DFT results

Cu2BaO2 (I4_1/amd); PBEsol; onset of strong absorption (10 per μm): 2.383 eV; reflectance at 589 nm: 24.90 %; refractive index at 589 nm: 2.975; extinction coefficient at 589 nm: 0.211; refractive index at 193 nm: 1.609; extinction coefficient at 193 nm: 1.088
LaLuW3O12 (Cc); PBEsol; onset of strong absorption (10 per μm): 3.986 eV; reflectance at 589 nm: 16.02 %; refractive index at 589 nm: 2.334; extinction coefficient at 589 nm: 0.000; refractive index at 193 nm: 2.122; extinction coefficient at 193 nm: 1.033
Ag2CaSiS4 (I222); HSE06; onset of strong absorption (10 per μm): 3.400 eV; reflectance at 589 nm: 19.25 %; refractive index at 589 nm: 2.563; extinction coefficient at 589 nm: 0.006; refractive index at 193 nm: 2.349; extinction coefficient at 193 nm: 1.598
In3Os (P4_2/mnm); HSE06; onset of strong absorption (10 per μm): 1.471 eV; reflectance at 589 nm: 41.64 %; refractive index at 589 nm: 4.396; extinction coefficient at 589 nm: 1.006; refractive index at 193 nm: 1.215; extinction coefficient at 193 nm: 2.792
ordered ZnSn0.5Si0.5N2 (Pmn2_1); PBEsol; onset of strong absorption (10 per μm): 3.203 eV; reflectance at 589 nm: 20.57 %; refractive index at 589 nm: 2.639; extinction coefficient at 589 nm: 0.218; refractive index at 193 nm: 2.571; extinction coefficient at 193 nm: 1.228
PbZrO3 (PZO) (R-3c); SCAN; onset of strong absorption (10 per μm): 3.537 eV; reflectance at 589 nm: 19.48 %; refractive index at 589 nm: 2.580; extinction coefficient at 589 nm: 0.000; refractive index at 193 nm: 2.474; extinction coefficient at 193 nm: 1.887; vs expt.: PbZrO3 (Pbam): refractive index 2.16 (at 589 nm, least principal value)
Mo2BiYN6 (C2/c); HSE06; onset of strong absorption (10 per μm): 2.879 eV; reflectance at 589 nm: 27.18 %; refractive index at 589 nm: 3.179; extinction coefficient at 589 nm: 0.000; refractive index at 193 nm: 2.476; extinction coefficient at 193 nm: 1.939
ZrZnCu2Se4 (I-42m); MN15; onset of strong absorption (10 per μm): 4.135 eV; reflectance at 589 nm: 21.75 %; refractive index at 589 nm: 2.748; extinction coefficient at 589 nm: 0.000; refractive index at 193 nm: 2.069; extinction coefficient at 193 nm: 1.586
pyrite-type stannic oxide; TPSS; onset of strong absorption (10 per μm): 3.402 eV; reflectance at 589 nm: 15.91 %; refractive index at 589 nm: 2.309; refractive index at 193 nm: 2.489; extinction coefficient at 193 nm: 1.268; vs expt.: SnO2 (P42/mnm): refractive index 2 (mean index)
NbTaBiAlO8 (P2); HSE06; onset of strong absorption (10 per μm): 4.095 eV; reflectance at 589 nm: 15.78 %; refractive index at 589 nm: 2.318; extinction coefficient at 589 nm: 0.000; refractive index at 193 nm: 2.492; extinction coefficient at 193 nm: 1.118
ordered ZrMo0.5W1.5O8 (P1); r2SCAN; onset of strong absorption (10 per μm): 3.955 eV; reflectance at 589 nm: 16.23 %; refractive index at 589 nm: 2.349; extinction coefficient at 589 nm: 0.000; refractive index at 193 nm: 2.104; extinction coefficient at 193 nm: 1.245
Ca9Te2SeC9 (P-62m); MGGAC; onset of strong absorption (10 per μm): 2.481 eV; reflectance at 589 nm: 21.01 %; refractive index at 589 nm: 2.692; extinction coefficient at 589 nm: 0.003; refractive index at 193 nm: 2.242; extinction coefficient at 193 nm: 1.253
SnAlLiSe4 (Imma); HSE06; onset of strong absorption (10 per μm): 3.103 eV; reflectance at 589 nm: 23.56 %; refractive index at 589 nm: 2.860; extinction coefficient at 589 nm: 0.259; refractive index at 193 nm: 2.418; extinction coefficient at 193 nm: 2.386
In2BaO4 (P2_1/m); HSE06; onset of strong absorption (10 per μm): 4.830 eV; reflectance at 589 nm: 9.431 %; refractive index at 589 nm: 1.886; extinction coefficient at 589 nm: 0.000; refractive index at 193 nm: 2.226; extinction coefficient at 193 nm: 0.469
Ga5AlN5As (P3); r2SCAN; onset of strong absorption (10 per μm): 3.628 eV; reflectance at 589 nm: 21.22 %; refractive index at 589 nm: 2.704; extinction coefficient at 589 nm: 0.098; refractive index at 193 nm: 2.529; extinction coefficient at 193 nm: 1.714
SnCdAg2Te3Se (Cm); mBJ; onset of strong absorption (10 per μm): 1.593 eV; reflectance at 589 nm: 23.91 %; refractive index at 589 nm: 2.715; extinction coefficient at 589 nm: 0.687; refractive index at 193 nm: 1.770; extinction coefficient at 193 nm: 1.851
NaTiIrSn (F-43m); PBEsol; onset of strong absorption (10 per μm): 1.514 eV; reflectance at 589 nm: 60.57 %; refractive index at 589 nm: 3.922; extinction coefficient at 589 nm: 3.945; refractive index at 193 nm: 1.704; extinction coefficient at 193 nm: 2.361
Au3AgCa2Si2S8 (P2); HSE06; onset of strong absorption (10 per μm): 3.515 eV; reflectance at 589 nm: 18.96 %; refractive index at 589 nm: 2.542; extinction coefficient at 589 nm: 0.003; refractive index at 193 nm: 2.354; extinction coefficient at 193 nm: 1.437
GeSeTe (I2_12_12_1); GW (G₀W₀@r2SCAN); onset of strong absorption (10 per μm): 2.288 eV; reflectance at 589 nm: 36.35 %; refractive index at 589 nm: 4.034; extinction coefficient at 589 nm: 0.098; refractive index at 193 nm: 1.969; extinction coefficient at 193 nm: 2.114
Al4CdAs4S (Cm); PBEsol; onset of strong absorption (10 per μm): 2.701 eV; reflectance at 589 nm: 31.66 %; refractive index at 589 nm: 3.565; extinction coefficient at 589 nm: 0.162; refractive index at 193 nm: 1.347; extinction coefficient at 193 nm: 2.470
LaCuSO (R3m); HSE06; onset of strong absorption (10 per μm): 3.791 eV; reflectance at 589 nm: 17.07 %; refractive index at 589 nm: 2.408; extinction coefficient at 589 nm: 0.000; refractive index at 193 nm: 2.082; extinction coefficient at 193 nm: 1.174
ordered RhPSe0.25S0.75 (R3); PBEsol; onset of strong absorption (10 per μm): 1.806 eV; reflectance at 589 nm: 51.64 %; refractive index at 589 nm: 5.527; extinction coefficient at 589 nm: 1.764; refractive index at 193 nm: 1.453; extinction coefficient at 193 nm: 2.115
AuCuCs2Cl6 (I4/mmm); LC-ωPBE; onset of strong absorption (10 per μm): 5.931 eV; reflectance at 589 nm: 10.70 %; refractive index at 589 nm: 1.972; extinction coefficient at 589 nm: 0.000; refractive index at 193 nm: 2.718; extinction coefficient at 193 nm: 1.706
KAlS2 (C2/c); HSE06; onset of strong absorption (10 per μm): 5.606 eV; reflectance at 589 nm: 9.569 %; refractive index at 589 nm: 1.896; extinction coefficient at 589 nm: 0.000; refractive index at 193 nm: 2.728; extinction coefficient at 193 nm: 0.595
chalcopyrite zinc silicon arsenide (I-42d); r2SCAN; onset of strong absorption (10 per μm): 2.356 eV; reflectance at 589 nm: 37.15 %; refractive index at 589 nm: 4.121; extinction coefficient at 589 nm: 0.070; refractive index at 193 nm: 1.526; extinction coefficient at 193 nm: 2.613; vs expt.: refractive index 3.19 (chalcopyrite, at 10600 nm)
AlB3N2P2 (Cm); HSE12; onset of strong absorption (10 per μm): 3.797 eV; reflectance at 589 nm: 19.38 %; refractive index at 589 nm: 2.573; extinction coefficient at 589 nm: 0.000; refractive index at 193 nm: 2.741; extinction coefficient at 193 nm: 1.348
IrP2 (P21/c); HSE06; onset of strong absorption (10 per μm): 2.548 eV; reflectance at 589 nm: 36.17 %; refractive index at 589 nm: 4.017; extinction coefficient at 589 nm: 0.038; refractive index at 193 nm: 2.564; extinction coefficient at 193 nm: 2.578
ilmenite-type MgGeO3 (R-3), Pt substituting for Mg, 1 in 8; LAK; onset of strong absorption (10 per μm): 4.873 eV; reflectance at 589 nm: 9.430 %; refractive index at 589 nm: 1.886; extinction coefficient at 589 nm: 0.000; refractive index at 193 nm: 2.026; extinction coefficient at 193 nm: 0.352
ordered SiSbTe1.5S1.5 (P1); HSE06+D3(BJ); onset of strong absorption (10 per μm): 1.967 eV; reflectance at 589 nm: 42.00 %; refractive index at 589 nm: 4.529; refractive index at 193 nm: 1.615; extinction coefficient at 193 nm: 1.764
Sb2SSe2 (C2/m); rMS-RPBEl; onset of strong absorption (10 per μm): 1.171 eV; reflectance at 589 nm: 55.88 %; refractive index at 589 nm: 5.251; extinction coefficient at 589 nm: 2.921; refractive index at 193 nm: 0.949; extinction coefficient at 193 nm: 1.621
ordered Zr0.5Ti0.5O2 (Pmc2_1); LDA; onset of strong absorption (10 per μm): 3.340 eV; reflectance at 589 nm: 19.33 %; refractive index at 589 nm: 2.569; extinction coefficient at 589 nm: 0.000; refractive index at 193 nm: 2.362; extinction coefficient at 193 nm: 1.246; vs expt.: Zr0.5Ti0.5O2 (Pbcn): refractive index 2.2 (film, at 500 nm)
Au2SiO3 (Cc); evGW0@PBEsol; onset of strong absorption (10 per μm): 4.107 eV; reflectance at 589 nm: 14.37 %; refractive index at 589 nm: 2.221; extinction coefficient at 589 nm: 0.000; refractive index at 193 nm: 1.964; extinction coefficient at 193 nm: 0.989